orthorhombic Mn3AlB4 in Pmmm, neutral Al-on-B antisite defect (Al_B) (3-fold site), 32-atom cell
functional: PBEsol
average nearest-neighbor outward relaxation at the defect site: 0.208 Å
largest displacement magnitude among host-lattice atoms: 0.225 Å

tetragonal VIr8 in I4/mmm, neutral vanadium-on-Ir antisite defect (next to 11 Ir and 1 V), 27-atom cell
functional: r²SCAN
average nearest-neighbor outward relaxation at the defect site: -0.030 Å
largest displacement magnitude among host-lattice atoms: 0.077 Å

monoclinic HfNb3C2N2 in Cm, neutral C vacancy (V_C) (next to 2 Hf and 4 Nb), 32-atom cell
functional: r²SCAN
average nearest-neighbor outward relaxation at the defect site: 0.025 Å
largest displacement magnitude among host-lattice atoms: 0.100 Å

HfRh6Ge3P in P-6m2, neutral Rh vacancy (11-fold site), 33-atom cell
functional: r²SCAN
average nearest-neighbor outward relaxation at the defect site: -0.090 Å
largest displacement magnitude among host-lattice atoms: 0.371 Å

tetragonal AuAgIn in I4mm, neutral In vacancy (V_In), 27-atom cell
functional: r²SCAN
average nearest-neighbor outward relaxation at the defect site: -0.114 Å
largest displacement magnitude among host-lattice atoms: 0.439 Å

monoclinic ZrNi3Ge2Si2 in Pm, neutral Ge vacancy (V_Ge) (10-fold site), 32-atom cell
functional: PBEsol
average nearest-neighbor outward relaxation at the defect site: -0.032 Å
largest displacement magnitude among host-lattice atoms: 0.853 Å

Ru2Pt5AgAl7 in Cm, neutral Pt vacancy (site 5 of 5), 45-atom cell
functional: r²SCAN
average nearest-neighbor outward relaxation at the defect site: 0.038 Å
largest displacement magnitude among host-lattice atoms: 1.709 Å

cubic Mg2YAu in F-43m, neutral Mg-on-Y antisite defect (Mg_Y), 32-atom cell
functional: r²SCAN
average nearest-neighbor outward relaxation at the defect site: -0.139 Å
largest displacement magnitude among host-lattice atoms: 0.210 Å